Simulation summary

compound  space group  theory  remark  result
cubic Au12Ge  Im-3  DFT-r2SCAN  metallic, and in good metals electrons carry most of the heat  K/G 8.61; vl 3.03 km s⁻¹; shear sound velocity 0.96 km s⁻¹; average elastic wave velocity vm 1.10 km s⁻¹; characteristic Debye temperature Θ 125 K; minimum lattice contribution to the thermal conductivity 0.40 W/mK
rhombohedral Na4Pu3ZrS8  R-3m  DFT-r2SCAN  -  worst-axis resistivity scaling figure of merit ρ0 × λ 333 ×10⁻¹⁶ Ω m²; spin polarization P of the electric current 100 %
orthorhombic Ba2Pd5Ga4  Fmmm  DFT-r2SCAN  -  worst-axis resistivity scaling figure of merit ρ0 × λ 33.0 ×10⁻¹⁶ Ω m²
tetragonal LaRh2GeSb  P4/nmm  DFT-r2SCAN  metallic, and in good metals electrons carry most of the heat  K/G 2.93; vl 4.65 km s⁻¹; shear sound velocity 2.25 km s⁻¹; average elastic wave velocity vm 2.53 km s⁻¹; characteristic Debye temperature Θ 277 K; minimum lattice contribution to the thermal conductivity 0.69 W/mK